First-principles data

compound  space group  case  functional  remark  result
HfZrO4  Pc, monoclinic  H_i–Si_Hf pair, polar orthorhombic phase, Hf and Zr in alternate (001) planes, charge 0, spin 1/2, about C1 symmetry, nucleus: Hf with 7 O at 2.09 to 2.28 Å, 3.17 Å from the atom with the most spin  r2SCAN on HSE06 geometries  this charge is never the stable one; the isotropic part lacks core polarization  isotropic hyperfine coupling constant of ¹⁷⁷Hf 4.95 MHz; dipolar ¹⁷⁷Hf hyperfine coupling constant T (A∥ = a_iso + 2T) 0.50 MHz
α-cristobalite SiO2(101) surface with a single-silanol density of 4.9 nm⁻²  -  reaction O-VOCl2* + H → O-VOCl* + HCl (ligand's removal by a hydrogen atom; following O-H* + VOCl3 → O-VOCl2* + HCl; the grafted V is bonded to one O of the surface), 1.63 nm² cell  r2SCAN+rVV10  not checked against measurements  Ea (relative to the adsorbed state) 0.02 eV; ΔE‡ measured from the infinitely separated reactants -0.02 eV; reverse activation energy from the adsorbed products 1.78 eV; overall energy barrier including desorption (largest rise from any state to a later one) 0.39 eV